Computed values

r2SCAN gives CaPtIn<sub>2</sub> [Cmcm, #63] a CIE 1976 lightness of 76, an a* (CIELAB colour) of 5, a CIELAB b* of -3 and a C* of 6. r²SCAN+rVV10 predicts that La<sub>6</sub>Sn<sub>2</sub>NF [Fm-3m, #225] (remark: metallic, and in good metals electrons carry most of the heat) has a B/G ratio of 1.96, a compressional wave velocity of 4.06 km s⁻¹, a v<sub>t</sub> of 2.24 km s⁻¹, an average sound speed v<sub>avg</sub> of 2.49 km s⁻¹, a Debye temperature of 250 K and a minimal lattice thermal conductivity (k<sub>min</sub>) of 0.54 W/m·K. r²SCAN+rVV10 gives CsAgBrF [P6<sub>3</sub>mc, #186] an E(VB) − E(VB−1) of 0.00 eV. r2SCAN predicts that W<sub>2</sub>RhIr<sub>2</sub>B<sub>5</sub> [Imm2, #44] has a volume per atom of 10.6 Å³/atom. r²SCAN+rVV10 shifted to the HSE06 gap predicts that LiGa(NH<sub>2</sub>)<sub>4</sub> [P2<sub>1</sub>/c, #14] has a real part of the refractive index for E ∥ b at 589 nm of 1.64, a refractive index at 589 nm in a direction 16° from the a axis of 1.65 and a 589 nm refractive index for polarization 54° off the c-axis of 1.67. r2SCAN gives Mg2InAl [R-3m] an In 5s contribution to N(E<sub>F</sub>) in states per eV per In atom of 0.11, an In 5p contribution to N(E<sub>F</sub>) in states per eV per In atom of 0.41 and an Al 3p contribution to N(E<sub>F</sub>) in states per eV per Al atom of 0.43. r2SCAN predicts that Zn<sub>2</sub>InGa<sub>6</sub> [C2/m, #12] has an unscreened Drude plasma energy of 7.68 eV, a lowest unscreened intraband plasma energy over electric-field directions of 6.03 eV, a lowest-energy plasmon of 12.93 eV, a LSPR quality factor −ε′/ε″ (λ = 633 nm) of 1.4, a percentage of solar radiation absorbed by an opaque slab of 16 % and a daylight transmittance of a 10 nm film of 10 %. r2SCAN gives Nb<sub>6</sub>VCr [I4/mmm, #139] a ⟨q<sub>Bader</sub>⟩(Nb) of 0.03 e, a ⟨q<sub>Bader</sub>⟩(V) of 0.20 e and a ⟨q<sub>Bader</sub>⟩(Cr) of -0.36 e. r2SCAN gives Y<sub>3</sub>NbN<sub>4</sub> [Cmmm, #65] a wavelength at the reflectance minimum of 540 nm and a dip reflectivity R<sub>dip</sub> of 15 %. r²SCAN+rVV10 predicts that C10H12Cl2CuN4O2 [P-1] has an electron band mass of 15.00 mₑ. r²SCAN+rVV10 predicts that TlPbSeCl [R3m, #160] has an electron effective mass in the ab plane of 0.36 mₑ and an electron mass parallel to the c-axis of 0.79 mₑ. r2SCAN gives ScNi [Pnma, #62] an imaginary part of the interband dielectric function at 0.5 eV of 57, an imaginary part of the interband dielectric function at 0.75 eV of 51, an imaginary part of the interband dielectric function at 1 eV of 38, an imaginary part of the interband dielectric function at 1.25 eV of 30, an imaginary part of the interband dielectric function at 1.5 eV of 22 and an imaginary part of the interband dielectric function at 2 eV of 19. r²SCAN shifted to the HSE06 gap gives PmGdV2O8 [I-4m2] a refractive index at 589 nm (E ⊥ c) of 2.02 and a n<sub>c</sub>(589 nm) of 2.20. r2SCAN predicts that ScRuAs [P-62m, #189] has an E<sub>f</sub> of -1.06 eV/atom. r2SCAN gives VRu<sub>4</sub>Ga<sub>3</sub> [I4/mmm, #139] a density of states at the Fermi level of 0.66 per eV per atom. r²SCAN+rVV10 gives Y3Se4 [C2/m] a width of the energy range where the principal components of Re ε differ in sign of 0.08 eV and a mean imaginary part of the interband dielectric function from 800 to 2500 nm of 2.5.